{"formula": "in-plane O diffusion at the Ir(111)/TiN(111) coincidence interface (N-terminated TiN)", "case": "domain-matched at 16:13 surface unit cells, 13.9° twist, TiN carrying strains of 0.8% and 0.8%", "xc": "r²SCAN", "remark": "this method missed its lab check; an idealized interface; metastable, as the host can rebuild around the defect; some host atoms leave their sites in the lowest form", "ΔE(O_i) relative to the most stable O state there [eV]": 0.00}